Calculated properties

With DFT-PBEsol, we obtain for HfSr$_{4}$Ge$_{3}$O$_{12}$ (P$\bar{1}$) a B$_{0}$ of 174 GPa.
With HISS, we obtain for kesterite-type ZnCu$_{2}$GeTe$_{4}$ a calculated band gap E$_{g}$ of 1.03 eV.